Crystal; System; Method; Remark; E_t − E_v (+1/-1), a-InGa3Zn2O8 [eV]; E_CBM(a-InGa3Zn2O8) − ε(+1/-1) [eV]; E_t − E_v (+1/-1), a-HfO2 [eV]; E_CBM(a-HfO2) − ε(+1/-1) [eV]
interstitial F near the interface of amorphous HfO2 on amorphous InGa3Zn2O8; 5.4 Å into the amorphous InGa3Zn2O8 from interface 1, bonded to 1 Ga at charge +1, bonded to 2 Zn at charge -1; HSE06; "one site in one model; includes a wider rearrangement of the stack; involves a charge at which the stack's own anions bond to each other; the defect moves or rebonds away from this site; this method missed its lab check"; 1.70; 1.16; 1.30; 4.25